| compound | symmetry | case | functional | result |
|---|---|---|---|---|
| RuMo | P3m1 | on the lattice of RuNi | PBE | D(E) averaged from about 0.2 eV below to about 0.2 eV above EF 0.880 states/eV per atom; directionally averaged bare plasma frequency 7.251 eV; Drude ħω_p (ab-plane component) 7.862 eV; c-axis Drude plasma frequency 5.841 eV; direction-averaged ρλ 5.516 10⁻¹⁶ Ω m²; resistivity–mean free path product in the basal plane 4.635 10⁻¹⁶ Ω m² |
| TlSe | No. 221 | - | PBE | D(E) averaged from about 0.2 eV below to about 0.2 eV above EF 0.918 states/eV per atom; Fermi-surface average of vF 4.996 10⁵ m/s; relative total energy (I4/mcm phase taken as zero) 197.8 meV atom⁻¹ |
| TaMoS2Te2 | No. 156 | - | r2SCAN+rVV10 | D(E) averaged from about 0.2 eV below to about 0.2 eV above EF 0.557 states/eV per atom |
| Ta3AlC4 | No. 65 | - | LAK | D(E) averaged from about 0.2 eV below to about 0.2 eV above EF 0.252 states/eV per atom |